Computed values

crystal & symmetry & case & method & remark & result \\
\hline
Ru$_{2}$Ni$_{6}$Si$_{3}$Ge & Pm, No. 6 & under biaxial strain of +1% in the (100) plane & LDA & - & electronic density of states near the Fermi level (within about 0.4 eV) 0.627 states/eV per atom \\
MoCoPt$_{6}$ & P4/mmm, No. 123 & - & PBEsol & not the ground state & electronic density of states near the Fermi level (within about 0.4 eV) 1.224 states/eV per atom; largest local magnetic moment (spin contribution) 1.964 Bohr magnetons \\
ZrAu$_{2}$ & Cmmm, No. 65 & - & PBEsol & - & electronic density of states near the Fermi level (within about 0.4 eV) 0.579 states/eV per atom \\
RuCo$_{2}$Ni$_{2}$Si$_{10}$ & R3m, No. 160 & -1.2% axial strain in the [0001] direction & r2SCAN & - & electronic density of states near the Fermi level (within about 0.4 eV) 0.254 states/eV per atom; strain energy 1.024 meV atom⁻¹; σ$_{uniaxial}$ (tensile > 0) -2.109 GPa \\
Ni$_{5}$Ge & Cmme, No. 67 & AFM stacking of FM (110) layers & PBEsol & - & electronic density of states near the Fermi level (within about 0.4 eV) 1.425 states/eV per atom; largest local magnetic moment (spin contribution) 0.000 Bohr magnetons; relative energy E$_{rel}$ (FM-initialized state taken as zero) 0.24 meV per Ni atom \\
FeNbF$_{6}$ & Fm$\bar{3}$m, No. 225 & spin-polarized, FM & r2SCAN & - & electronic density of states near the Fermi level (within about 0.4 eV) 0.587 states/eV per atom; spin polarization P close to the Fermi level -100 %; largest local magnetic moment (spin contribution) 3.732 Bohr magnetons \\
Fe$_{2}$Pd$_{9}$Cu & P4/mmm, No. 123 & - & r2SCAN & - & electronic density of states near the Fermi level (within about 0.4 eV) 0.766 states/eV per atom; spin polarization P close to the Fermi level -37.47 %; largest local magnetic moment (spin contribution) 3.503 Bohr magnetons \\
Ti4ZrSe10 & P-3m1 & +1.5% shear strain between [1-100] and [11-20] & TM & - & electronic density of states near the Fermi level (within about 0.4 eV) 0.328 states/eV per atom \\
Fe$_{4}$PdPtB$_{4}$ & P4/m, No. 83 & AFM stacking of FM (001) layers & LDA & - & electronic density of states near the Fermi level (within about 0.4 eV) 0.962 states/eV per atom; largest local magnetic moment (spin contribution) 1.607 Bohr magnetons \\
VWNb2S8 & Pmm2, orthorhombic & - & HSE06+D3(BJ) & - & electronic density of states near the Fermi level (within about 0.4 eV) 0.139 states/eV per atom; largest local magnetic moment (spin contribution) 1.414 Bohr magnetons \\
SnSi$_{6}$C$_{2}$Ge$_{5}$ & R3m, No. 160 & 3 GPa & r2SCAN & - & electronic density of states near the Fermi level (within about 0.4 eV) 0.060 states/eV per atom \\
Ge$_{7}$Si$_{2}$C$_{3}$ & P3m1, No. 156 & - & HSE06 & - & electronic density of states near the Fermi level (within about 0.4 eV) 0.099 states/eV per atom \\
μ-Nb6Fe7 & R-3m & - & PBEsol & - & electronic density of states near the Fermi level (within about 0.4 eV) 1.195 states/eV per atom; spin polarization P close to the Fermi level -7.11 %; largest local magnetic moment (spin contribution) 1.258 Bohr magnetons \\
CaScMn$_{2}$Ge$_{2}$ & P$\bar{3}$m1, No. 164 & UUD spin structure & r2SCAN & - & electronic density of states near the Fermi level (within about 0.4 eV) 0.531 states/eV per atom; spin polarization P close to the Fermi level -18.06 %; largest local magnetic moment (spin contribution) 3.779 Bohr magnetons; energy difference ΔE with respect to the FM-initialised solution -24.18 meV per Mn atom \\
μ-Ta$_{7}$Fe$_{6}$ & - & - & v2-sregTM & - & electronic density of states near the Fermi level (within about 0.4 eV) 0.940 states/eV per atom; spin polarization P close to the Fermi level -8.62 %; largest local magnetic moment (spin contribution) 1.379 Bohr magnetons \\
Cu$_{2}$Cr$_{3}$SbS$_{8}$ & R$\bar{3}$m, No. 166 & - & r2SCAN & - & electronic density of states near the Fermi level (within about 0.4 eV) 0.261 states/eV per atom; spin polarization P close to the Fermi level 27.90 %; Hill-averaged shear modulus G$_{H}$ 45.56 GPa; VRH-averaged elastic modulus E 117.4 GPa; elastic constant C$_{11}$ 149.5 GPa; elastic constant C$_{12}$ 60.00 GPa \\
MnFe$_{4}$Pt$_{3}$Pd$_{4}$ & Pmmm, No. 47 & strained +1.5% in shear between [100] and [010] & r2SCAN & not the ground state & electronic density of states near the Fermi level (within about 0.4 eV) 0.650 states/eV per atom; spin polarization P close to the Fermi level -49.97 %; largest local magnetic moment (spin contribution) 3.958 Bohr magnetons \\
Y$_{6}$PbGe$_{3}$Si$_{4}$ & P1, No. 1 & under biaxial strain of -1.5% in the (001) plane & PBEsol & - & electronic density of states near the Fermi level (within about 0.4 eV) 0.419 states/eV per atom; strain energy 5.555 meV atom⁻¹; mean biaxial stress (tension positive) -2.791 GPa \\
SrCa$_{3}$Ru$_{2}$Ga$_{2}$ & Cm, No. 8 & strained +3.38% in shear between [010] and [100] & r²SCAN+SOC & - & electronic density of states near the Fermi level (within about 0.4 eV) 0.641 states/eV per atom \\
Sn$_{4}$Zn$_{2}$S$_{3}$Se$_{3}$ & C2/m, No. 12 & - & AM05 & - & electronic density of states near the Fermi level (within about 0.4 eV) 0.102 states/eV per atom \\
Fe$_{8}$Co$_{3}$Pt$_{2}$Ni$_{3}$ & Amm2, No. 38 & - & PBEsol & - & electronic density of states near the Fermi level (within about 0.4 eV) 1.041 states/eV per atom; spin polarization P close to the Fermi level -35.14 %; largest local magnetic moment (spin contribution) 2.672 Bohr magnetons \\
Sn$_{3}$In$_{2}$Se$_{6}$ & P$\bar{3}$1m, No. 162 & - & r2SCAN & - & electronic density of states near the Fermi level (within about 0.4 eV) 0.179 states/eV per atom \\
InNi$_{8}$CuSn$_{2}$ & P3m1, No. 156 & with the lattice vectors of PdNi$_{8}$CuSn$_{2}$ & HISS & - & electronic density of states near the Fermi level (within about 0.4 eV) 0.373 states/eV per atom \\
Sr$_{4}$Hf$_{3}$RuO$_{12}$ & P4/mmm, No. 123 & with the lattice vectors of Ba$_{4}$Hf$_{3}$RuO$_{12}$ & BEEF-vdW & - & electronic density of states near the Fermi level (within about 0.4 eV) 0.134 states/eV per atom; spin polarization P close to the Fermi level -50.84 %; largest local magnetic moment (spin contribution) 1.564 Bohr magnetons \\